crystal	system	functional	remark	result
amorphous InGaZnO4 generated with a cooling rate of 3 K/ps	O atom (bonded to 2 Ga and 1 Zn; 2.28 Å from the defect) at an O vacancy holding one H (charge -1; as H on metal; the missing O was bonded to 2 Ga and 1 Zn; nearest metals Zn at 1.4 Å, Ga at 1.4 Å, Ga at 2.0 Å, Zn at 3.4 Å and Zn at 3.7 Å)	r²SCAN	such values missed their lab check; a learned potential made the glass; it may ionize in a larger cell; metals trap two of the electrons, and in HSE06 such forms are almost never as stable as charge +1	¹⁷O C_Q -6.37 MHz; asymmetry parameter of the nuclear quadrupole interaction 0.78
hydroxylated (101) surface of α-cristobalite SiO2, 4.9 OH nm⁻², all single silanols	reaction O-SiMe3* + OH → O-SiMe2(CH2)* + H2O (hydrogen abstraction by a radical; following O-H* + SiMe3(NMe2) → O-SiMe3* + HNMe2; the grafted Si is bonded to one O of the surface), 1.63 nm² simulation cell	ωB97M-V//r2SCAN+rVV10 with a CCSD(T) cluster correction	not checked against measurements; no saddle was found	overall activation energy, largest rise from any state to a later one, with desorption included 0.10 eV